Computed values

Crystal	Case	Theory	Remark	Fermi level, counted upwards from the conduction band minimum, at which the ion takes two electrons and parts into a neutral O vacancy and a distant ion (charge +1) [eV]
F_O defect in melt-quenched amorphous InGaZnO4 (quench rate: 3 K/ps)	O site originally coordinated by Zn (1.97 Å) and three In (2.10, 2.27 and 2.45 Å)	HSE06	a learned potential made the glass; not checked against measurements; one site in one model	0.76